Calculated properties

Task: estimate the GLLB-SC result for trigonal Al3B2GaN6 (space group P3m1) (at 10 GPa).
Answer: computed band gap 5.76 eV

Task: estimate the vdW-DF-cx result for tetragonal Nb5Te2 (space group I4/mmm) ((001)-plane biaxial strain: +2%, cell clamped out of plane).
Answer: computed band gap 0.00 eV